Calculated properties

| compound | system | functional | remark | change in ionisation energy from the bare film (from the bulk band edge, mean of both faces) [eV] |
|---|---|---|---|---|
| unsupported 8-cation-layer (011) slab cleaved from ferroelectric o-ZrO2 (Pca21) | [001] polar axis, 1 N per 38 Å² cell replacing O on the positive side, each paired with one H⁺ added to the negative side | one-shot HSE06 on r2SCAN+rVV10 orbitals and geometries | not checked against measurements; the bare film is only metastable; sensitive to the arrangement of H | 0.00 |